Calculated properties

Formula, System, Theory, Remark, (+3/+2) charge transition level above the VBM of amorphous InGa3Zn2O8 [eV]
a Ga vacancy near the interface of amorphous HfO2 on amorphous InGa3Zn2O8, 3.0 Å into the amorphous InGa3Zn2O8 from interface 1, HSE, one site in one model; the glass itself may hold the carrier; the defect moves or rebonds away from this site; includes a wider rearrangement of the stack; this method missed its lab check, 0.01